DFT results

C14H12N4O3S (P2_1, no. 4) by r2SCAN+rVV10 → mean Bader charge (C) 0.21 e, mean Bader charge (H) 0.12 e, mean Bader charge (O) -0.77 e, mean Bader charge (N) -0.86 e, mean Bader charge (S) 1.39 e
LaCo2Ga (Pmma, no. 51) by DFT (r2SCAN) → resistivity times mean free path along worst axis 40.1 ×10⁻¹⁶ Ω m²
Tl6SCl4 (P4/mnc, no. 128) by r2SCAN+rVV10 → nearest neighbours (Tl–S) 2.81 Å, nearest neighbours (Tl–Cl) 3.15 Å
Ca2Mn2C2N (C2/m, no. 12) by DFT (r2SCAN) → electrons per atom (filled shells, Mn 3d) 5.7, band centre from the Fermi level (filled shells, Mn 3d) -3.06 eV, electrons per atom (filled shells, C 2p) 3.6, band centre from the Fermi level (filled shells, C 2p) -3.70 eV, electrons per atom (filled shells, N 2p) 4.5, band centre from the Fermi level (filled shells, N 2p) -4.48 eV
PdPtZn (Cmmm, no. 65) by DFT (r2SCAN) → interband ε2 (3 eV) 9.6, interband ε2 (5 eV) 5.9
FePd3Pt12 (P4/mmm, no. 123) by DFT (r2SCAN) → resistivity times mean free path along worst axis 8.81 ×10⁻¹⁶ Ω m², spin polarisation of current 18 %
LaYTe3 (Cmcm, no. 63) by r2SCAN+rVV10 → field gradient Vzz (La) -6.27 ×10²¹ V/m², field gradient's asymmetry (La) 0.57, quadrupole coupling size (La) 31.2 MHz, highest NQR line (La) 6.46 MHz, field gradient Vzz (Y) -3.00 ×10²¹ V/m², field gradient's asymmetry (Y) 0.01
Sc2SbSe (P-6m2, no. 187) by DFT (r2SCAN) → field gradient Vzz (Sc) -2.38 ×10²¹ V/m², field gradient's asymmetry (Sc) 0.00, quadrupole coupling size (Sc) 12.7 MHz, highest NQR line (Sc) 2.72 MHz, field gradient Vzz (Sb) 0.87 ×10²¹ V/m², field gradient's asymmetry (Sb) 0.00
La2Rh4Ge3Sb (P-4m2, no. 115) by DFT (r2SCAN) → colour CIELAB (L*) 73, colour CIELAB (a*) 1, colour CIELAB (b*) 4, colour CIELAB (C*) 4
Ba3Ca2Ge2N6 (C2/c) by DFT (r2SCAN) → energy above hull 0.0 meV/atom, cohesive energy 4.43 eV/atom, density 5.07 g/cm³
calcium nitride fluoride (Ca2NF) (I4_1/amd, no. 141) by r2SCAN shifted to the HSE06 gap → refractive index at 589 nm (across c) 2.07, refractive index at 589 nm (along c) 2.20
Cs3Sc3ZrS8 (R-3m, no. 166) by r2SCAN+rVV10 → mean electron effective mass 0.65 electron masses